Simulation summary

compound, symmetry, system, method, result
ZrTiN2, P4/mmm, +0.75% biaxial strain in the (100) plane, r2SCAN, density of states within about 0.2 eV of the Fermi energy 0.420 states/eV per atom; avg. Fermi velocity vF 7.277 10⁵ m/s; elastic strain energy 2.118 meV per atom; average in-plane stress (tensile positive) 4.073 GPa
ZnHgOSe, P3m1, -, PBEsol, density of states within about 0.2 eV of the Fermi energy 0.318 states/eV per atom; avg. Fermi velocity vF 2.704 10⁵ m/s